Simulation summary

- TiMoNiAl5 (space group Pmm2): LDA cell volume per atom 14 Å³/atom